DFT results

[LAK with a full core hole on r²SCAN geometries] amorphous indium gallium zinc oxide with an atomic ratio of In:Ga:Zn = 1:3:2, O atom (of those within 4 Å) whose 1s level changes most at an O vacancy (charge +2) (remark: such values missed their lab check; a learned potential made the glass; some sites include a lasting rearrangement of the glass): shift of the centroid of the O K-edge absorption (relative to the same atom without the defect, mean over 33 sites) = -0.13 eV, shift of the centroid of the O K-edge absorption (relative to the same atom without the defect, lowest of 33 sites) = -0.67 eV, shift of the centroid of the O K-edge absorption (relative to the same atom without the defect, highest of 33 sites) = 0.43 eV, scatter (1σ) of the shift of the centroid of the O K-edge absorption (over 33 sites) = 0.25 eV